Simulation summary

| crystal | symmetry | system | functional | result |
|---|---|---|---|---|
| CuZnGa4 | Pmma | start: r²SCAN | G0W0@r2SCAN | inelastic lifetime τ of 2 eV electrons in the G0W0 approximation 15.8 fs; G0W0 electron inelastic scattering length at 2 eV 19.4 nm; G0W0 hole lifetime at 2 eV 13.8 fs; hole IMFP at 2 eV (G0W0) 12.6 nm; G0W0 electron inelastic scattering length at 5 eV 4.26 nm |
| NaCa2N | R3m | - | G0W0@r2SCAN | inelastic lifetime τ of 2 eV electrons in the G0W0 approximation 3.5 fs; G0W0 electron inelastic scattering length at 2 eV 1.3 nm; G0W0 electron inelastic scattering length at 5 eV 0.4 nm; G0W0 hole lifetime at 2 eV 10.0 fs; hole IMFP at 2 eV (G0W0) 1.2 nm |
| Sc2PdAl | Fm-3m | - | G0W0@r2SCAN | inelastic lifetime τ of 2 eV electrons in the G0W0 approximation 3.8 fs; G0W0 electron inelastic scattering length at 2 eV 1.1 nm; G0W0 electron inelastic scattering length at 5 eV 0.4 nm; G0W0 hole lifetime at 2 eV 3.4 fs; hole IMFP at 2 eV (G0W0) 1.8 nm |
| Hf3C2O | Immm | start: r²SCAN | G0W0@r2SCAN | inelastic lifetime τ of 2 eV electrons in the G0W0 approximation 9.5 fs; G0W0 electron inelastic scattering length at 2 eV 5.8 nm; G0W0 hole lifetime at 2 eV 13.4 fs; hole IMFP at 2 eV (G0W0) 7.2 nm; G0W0 electron inelastic scattering length at 5 eV 0.9 nm |
| ScHfN2 | R-3m | - | G0W0@r2SCAN | inelastic lifetime τ of 2 eV electrons in the G0W0 approximation 6.8 fs; G0W0 electron inelastic scattering length at 2 eV 5.8 nm; G0W0 electron inelastic scattering length at 5 eV 0.6 nm; G0W0 hole lifetime at 2 eV 5.5 fs; hole IMFP at 2 eV (G0W0) 4.3 nm |
| Li2AgAl | F-43m | - | G0W0@r2SCAN | inelastic lifetime τ of 2 eV electrons in the G0W0 approximation 4.5 fs; G0W0 electron inelastic scattering length at 2 eV 4.6 nm; G0W0 electron inelastic scattering length at 5 eV 2.1 nm; G0W0 hole lifetime at 2 eV 3.8 fs; hole IMFP at 2 eV (G0W0) 3.2 nm |
| Ac4GeSe3 | R-3m | start: r²SCAN | G0W0@r2SCAN | inelastic lifetime τ of 2 eV electrons in the G0W0 approximation 4.6 fs; G0W0 electron inelastic scattering length at 2 eV 2.7 nm; G0W0 hole lifetime at 2 eV 3.8 fs; hole IMFP at 2 eV (G0W0) 0.62 nm; G0W0 electron inelastic scattering length at 5 eV 0.4 nm |
| TiCo4Al3 | R-3m | start: r²SCAN | G0W0@r2SCAN | inelastic lifetime τ of 2 eV electrons in the G0W0 approximation 7.5 fs; G0W0 electron inelastic scattering length at 2 eV 1.35 nm; G0W0 hole lifetime at 2 eV 6.0 fs; hole IMFP at 2 eV (G0W0) 0.5 nm; G0W0 electron inelastic scattering length at 5 eV 1.2 nm |
| Pt3Cd2 | P4/m | - | G0W0@r2SCAN | inelastic lifetime τ of 2 eV electrons in the G0W0 approximation 9.7 fs; G0W0 electron inelastic scattering length at 2 eV 9.4 nm; G0W0 electron inelastic scattering length at 5 eV 3.65 nm; G0W0 hole lifetime at 2 eV 4.0 fs; hole IMFP at 2 eV (G0W0) 0.9 nm |
| CrRu3 | P6_3/mmc | - | G0W0@r2SCAN | inelastic lifetime τ of 2 eV electrons in the G0W0 approximation 6.9 fs; G0W0 electron inelastic scattering length at 2 eV 1.76 nm; G0W0 electron inelastic scattering length at 5 eV 1.4 nm; G0W0 hole lifetime at 2 eV 5.0 fs; hole IMFP at 2 eV (G0W0) 1.5 nm |
| SrPtIn2 | Cmcm | - | G0W0@r2SCAN | inelastic lifetime τ of 2 eV electrons in the G0W0 approximation 11.1 fs; G0W0 electron inelastic scattering length at 2 eV 5.1 nm; G0W0 electron inelastic scattering length at 5 eV 1.1 nm; G0W0 hole lifetime at 2 eV 6.6 fs; hole IMFP at 2 eV (G0W0) 3.0 nm |
| BaPd2Al | Pmmn | - | G0W0@r2SCAN | inelastic lifetime τ of 2 eV electrons in the G0W0 approximation 5.4 fs; G0W0 electron inelastic scattering length at 2 eV 2.7 nm; G0W0 electron inelastic scattering length at 5 eV 0.7 nm; G0W0 hole lifetime at 2 eV 12.9 fs; hole IMFP at 2 eV (G0W0) 1.9 nm |